DFT results

Calculations on an Al vacancy near the interface of SiO2 on the polar faces of Al0.25Ga0.75N (3.1 Å into the Al0.25Ga0.75N from interface 1, the metal face, (0001), of Al0.25Ga0.75N against SiO2, at a site bonded to 4 N) with TASK (remark: one site in one model; shallow levels aren't counted; the defect moves or rebonds away from this site; includes a wider rearrangement of the stack) yield a thermodynamically stable charge state for E$_F$ at the Al$_{0.25}$Ga$_{0.75}$N valence band maximum of 3 e and a q(E$_F$ = E$_{CBM}$), Al$_{0.25}$Ga$_{0.75}$N of -3 e.

With PBEsol at r²SCAN's lattice, we obtain for Al at the Y position adjacent to Ca at the Y position in cubic yttrium oxide in #206 (charge -1, C1 symmetry, atom: the defect's Al, with 4 O as neighbours) an Einstein wavenumber ν̃_E in the stiffest direction with the remaining atoms held fixed of 422 cm-1.

Calculations on the band of the rock of CH3 bonded to C (mixed with the rock of CH2 bonded to two C; rock of CH2 bonded to C and Si; one mode per cell) at the reacting site after the step Si-H* + Si(nPr)Cl3 → Si-Si(nPr)Cl2* + HCl on H-terminated Si(100)-(2×1) (one H per dimer atom) (simulation cell of 1.2 nm²) with PBEsol (remark: the product may have lower forms) yield a harmonic frequency of 765 cm-1.

Calculations on an O atom (bonded to 2 In and 2 Zn; 3.25 Å from the defect) at an O vacancy (charge +2; the missing O was bonded to 1 Ga and 2 Zn; nearest metals Zn at 2.1 Å, Ga at 2.1 Å, Zn at 2.9 Å, In at 2.9 Å and Ga at 3.1 Å) in InGaZnO$_4$ quenched into the amorphous state at 3 K ps⁻¹ with LAK on r²SCAN geometries (remark: such values missed their lab check; a learned potential made the glass; includes a lasting rearrangement of the glass) yield a NQCC C_Q for ¹⁷O of 2.65 MHz.

Calculations on a Ga atom (bonded to 4 O; 3.02 Å from the defect) at interstitial H (charge -1; as a hydroxyl; nearest metals Ga at 2.3 Å, Zn at 2.6 Å, Ga at 2.6 Å, In at 2.8 Å and Zn at 2.9 Å) in amorphous indium gallium zinc oxide with an atomic ratio of In:Ga:Zn = 1:4:1 with r2SCAN (remark: not checked against measurements; a learned potential made the glass; metals trap two of the electrons, and in HSE06 such forms are almost never as stable as charge +1; includes a lasting rearrangement of the glass; without the cell's charged background, about 0.2 eV higher per unit of positive charge; with the core hole its sign may differ) yield an initial-state ΔBE(Ga 1s) vs. the Ga mean in the defect-free film of 0.00 eV and a Ga 1s binding energy shift without final-state effects, relative to the same atom in the absence of the defect of 0.17 eV.

Calculations on a Zn atom (bonded to 5 O; to 4 O without the defect; 3.65 Å from the defect) at interstitial H (charge -1; as a hydroxyl; nearest metals Ga at 2.3 Å, Zn at 2.4 Å, Zn at 2.7 Å, In at 2.8 Å and Ga at 2.8 Å) in amorphous indium gallium zinc oxide with an atomic ratio of In:Ga:Zn = 1:3:2 with LAK on r²SCAN geometries (remark: such values missed their lab check; a learned potential made the glass; metals trap two of the electrons, and in HSE06 such forms are almost never as stable as charge +1; includes a lasting rearrangement of the glass) yield a nuclear quadrupole coupling constant C_Q of ⁶⁷Zn of -26.2 MHz.

With HSE06 ΔSCF on r²SCAN+rVV10 geometries, we obtain for a C atom (in CHO; bonded to H and O, and to O of the surface) of reacted HCOOH (split into OH (on Zn) and CHO (on O and Zn)) on hydroxylated wurtzite ZnO(0001), with 5.6 bridging OH per nm² (coverage 0.92 per nm²) (remark: the slab has an unscreened polarization field; the slab's own field lowers the top's lines by roughly 0.2 eV against the substrate's; other products may be lower; less sure, as electrons probably drifted into a level that the hole pulls down) a binding energy E$_b$ of the carbon 1s level with respect to the vacuum level of the surface without adsorbates (calibrated to one measured line) of 292.24 eV.

Calculations on Bi at the Al position in rhombohedral lanthanum aluminate (most stable configuration of each charge state) with r2SCAN (remark: rough, as the host's stress is far from linear; not checked against measurements) yield a relaxation volume ΔV$_{rel}$ of the 0 charge state of 31.5 Å³, a biaxial strain coefficient of the formation energy, (001) plane, tensile strain positive, charge state q = 0 of -771 meV/% and a formation energy change per unit tensile strain under [100] uniaxial stress, defect charge 0 of -173 meV/%.

Calculations on Gd at the Mg position in ordered Mg$_{0.5}$Zn$_{0.5}$O in #26 (ordered alloy) with DD-RSH-CAM + a hydrogenic model with r²SCAN's band mass (remark: the host's gap may be too wide; this method missed its lab check; 4f levels left out) yield an ε(+1/0) − E$_v$ of 5.65 eV and an E$_c$ − ε(+1/0) of 0.08 eV.

With PBE0-D4//rev-vdW-DF2, we obtain for solid Os(C7H7O)(C5H5) (C7H7O has SMILES CC([O-])=C1C=CC=C1) (molecular crystal, space group P21/c, 4 formula units per primitive cell, hypothetical packing copied from the Ru analogue) (remark: the same calculation in rev-vdW-DF2 missed its lab check on differences between like compounds; melting and decomposition are ignored; this method overstates metal-organics' vapor pressures, on average over tenfold) a log₁₀[p$_{vap}$(25 °C)/Pa] of -1.0, a log₁₀[p$_{vap}$(75 °C)/Pa] of 1.5, a log₁₀[p$_{vap}$(125 °C)/Pa] of 3.4, a log₁₀[p$_{vap}$(175 °C)/Pa] of 4.8 and a sublimation temperature at 1 Torr vapor pressure of 363 K.

Calculations on Au/Cu(110) (single adatom) with r²SCAN+rVV10 yield a shortest adatom–Cu bond length at the global-minimum site of 2.53 angstrom, a vertical distance above the outermost atom of the clean surface, at the minimum-energy site of 1.33 angstrom, a Bader charge at the most stable site of -0.42 e and an adatom spin moment magnitude (Hirshfeld) at the preferred adsorption site of 0.00 μB.

Calculations on Mn at the La position in hexagonal lanthanum oxide (charge +2, spin 1, about C3v symmetry, nucleus: O with 1 Mn at 1.73 Å and 3 La at 2.46 Å, 1.73 Å from the atom with the most spin) with r²SCAN on HSE06 geometries (remark: in a test radical the isotropic part was over 25% off the all-electron value) yield an isotropic hyperfine parameter a for ¹⁷O of -5.92 MHz and an anisotropic ¹⁷O hyperfine coupling constant b (A∥ = a + 2b) of 6.16 MHz.

With r2SCAN, we obtain for InAlP$_2$ in the P-4m2 structure with 12.5% C occupancy of the Al sublattice (1.4×10²¹ cm⁻³) (ordered alloy host, neutral dopants in a periodic supercell, lattice fixed at undoped r2SCAN values, C$_s$ site, without spin-orbit coupling) (remark: not checked against measurements; another form is close in energy, and other methods may prefer it) a M$_{tot}$ per dopant of 1 μB, a local magnetic moment of C of 0.35 μB and a magnetic moment on the nearest neighbors of C of 0.04 μB.

Calculations on wurtzite AlN doped with 8.33% Fe on the cation sites (fully relaxed, one Al$_{44}$Fe$_4$N$_{48}$ SQS, uniform switching through the layered hexagonal (P6_3/mmc) structure) with r²SCAN+rVV10 (remark: not checked against measurements; an electronic state is unsure) yield an activation barrier for ferroelectric switching of 215.2 meV per formula unit, a total energy change on polarization reversal with the dopant configuration frozen of 0.0 meV per formula unit and a P$_s$ = ΔP/2 along the c axis of 134.2 μC cm⁻².

With LAK on r²SCAN geometries, we obtain for a Zn atom (bonded to 4 O at 1.96 to 2.16 Å) in amorphous Ga-Zn oxide (Ga:Zn = 1:5) (defect-free, quenched sample 6) (remark: such values missed their lab check; a learned potential made the glass) a nuclear quadrupole coupling constant C_Q of ⁶⁷Zn of 18.8 MHz.

With harmonic transition-state theory on optB88-vdW//rev-vdW-DF2, we obtain for the reaction CH2CHCH* + O* → CHCHCH* + OH* on Pt(111) (remark: the same calculation in rev-vdW-DF2 missed its lab check on barriers) a log10 of the forward reaction rate per site in s⁻¹ at unit coverages and 200 °C of 1.0, a log10 of the forward reaction rate per site in s⁻¹ at unit coverages and 300 °C of 3.2, a log10 of the forward reaction rate per site in s⁻¹ at unit coverages and 400 °C of 4.7 and a log10 of the reverse rate constant in s⁻¹ at 300 °C, per site at unit coverages of 4.8.

With r2SCAN, we obtain for an O atom (bonded to 1 In, 2 Ga and 1 Zn; 3.80 Å from the defect) at interstitial H (charge +1; as a hydroxyl; nearest metals Ga at 2.2 Å, Ga at 2.4 Å, Zn at 2.5 Å, In at 3.0 Å and In at 3.0 Å) in amorphous indium gallium zinc oxide with an atomic ratio of In:Ga:Zn = 3:2:1 (remark: such values missed their lab check; a learned potential made the glass) a NQCC C_Q for ¹⁷O of 1.11 MHz and a quadrupolar asymmetry of 0.40.

With r²SCAN+rVV10, we obtain for the reaction Sr-O + H2 → Sr-H + H-O of one molecule with one Sr-O bond in amorphous SrTiO3 (at one 2.47 Å bond picked for a low product, with the attacked Sr bonded to 8 O, and the leaving O to 1 Ti and 2 Sr at angles of 102° and 117° to the bond) (remark: not checked against measurements; a learned potential made the glass; other bonds change too; the search is unsure in glasses with a metal) an encounter complex energy relative to the infinitely separated molecule and glass of 0.30 eV.

With harmonic transition-state theory on optB88-vdW//rev-vdW-DF2, we obtain for WO$_2$Cl$_2$* + Si(CH$_3$)$_3$* → WO$_2$Cl* + SiCl(CH$_3$)$_3$* on W(110) (remark: the same calculation in rev-vdW-DF2 missed its lab check on barriers; an earlier saddle may be higher) a log10 of the reverse rate constant in s⁻¹ at 300 °C, per site at unit coverages of 4.5.

With RPBE on r²SCAN geometries, we obtain for an extra In atom in amorphous Ta75Si25 (relaxed from the largest voids, mean over sites) (remark: not checked against measurements; a learned potential made the glass) a solution energy relative to bulk In of 2.67 eV.

Calculations on Fe at the Al position in ordered Ga$_{0.875}$Al$_{0.125}$As in #216 (chemically ordered alloy, elemental reservoirs (Δμ$_i$ = 0 for all species)) with rev-vdW-DF2 with HSE06 band edges (remark: not checked against measurements) yield an energy of defect formation with the Fermi level at the gap centre of 2.13 eV and an energetically most favorable charge state, Fermi level halfway between VBM and CBM of -1 e.

With detailed balance with unit sticking on r²SCAN+rVV10//rev-vdW-DF2, we obtain for adsorbed Al(CH$_2$CHCH$_2$)I$_2$ on Al-terminated Ni$_2$Al$_3$(10$\bar{1}$1) (remark: the same calculation in rev-vdW-DF2 missed its lab check on binding energies) a common logarithm of the desorption rate coefficient k$_{des}$ in s⁻¹ at 200 °C of -16.1, a common logarithm of the desorption rate coefficient k$_{des}$ in s⁻¹ at 300 °C of -9.9 and a common logarithm of the desorption rate coefficient k$_{des}$ in s⁻¹ at 400 °C of -5.6.

Calculations on substitutional C at the Ti site 3.1 Å below the Si/Ti-terminated TiSi(210) surface (cell axes ordered b < c < a, C displaced from the lattice site after relaxation) with r²SCAN+rVV10 on rescaled rev-vdW-DF2 geometries (remark: the same calculation in rev-vdW-DF2 missed its lab check on pure metals) yield a substitutional defect formation energy (μ_C from gaseous CH$_4$ minus 2 H$_2$, μ_Ti from bulk solid Ti) of 5.67 eV and a solute segregation energy (zero at the corresponding site 5.1 Å deep, negative where this site is more stable) of -0.38 eV.

With DD-r²SCAN, we obtain for Fe at the Ga position adjacent to Si at the Ga position in wurtzite gallium nitride in #186 (most stable configuration of each charge state) (remark: not checked against measurements) an Ω$_{rel}$ for q = +1 with E$_F$ at the valence-band maximum of -3.9 Å³, an Ω$_{rel}$ for q = +1 with E$_F$ at the conduction-band minimum of 2.2 Å³, a ∂E^f/∂ε$_{biax}$, (001) plane, tensile ε > 0, q = +1, E$_F$ = VBM of 36 meV/%, a strain derivative of the defect formation energy for uniaxial stress along [100] (tensile strain positive), charge state +1, E$_F$ at the VBM, minimum over defect orientations of 5 meV/% and a maximum strain derivative of the defect formation energy over orientations, uniaxial tension along [100], charge state +1, Fermi level at the VBM of 17 meV/%.